First-principles data

Zr3CTe (Cmcm) by r2SCAN -> incompressibility 132 GPa